Computed values

Formula  Symmetry  Method  Result  measured
Fe₂O₂(SO₄)  #160  r²SCAN+U  calculated density 3.56 g cm⁻³  -
Ti₃Al  #225  LDA  calculated density 4.53 g cm⁻³; electronic density of states at the Fermi level N(EF) 1.46 per eV per atom  Ti3Al (α2, D0_19, P63/mmc): density = 4.183 g/cm³
Na₂OsC₂  #164  PBE  calculated density 4.48 g cm⁻³; energy above the lowest-energy combination of other phases 651 meV/atom; atomisation energy per atom 4.61 eV atom⁻¹; electronic density of states at the Fermi level N(EF) 0.66 per eV per atom  -
Si₂O₃ClF  #1  r²SCAN+rVV10  calculated density 2.03 g cm⁻³; energy above the lowest-energy combination of other phases 28 meV/atom; atomisation energy per atom 5.72 eV atom⁻¹  -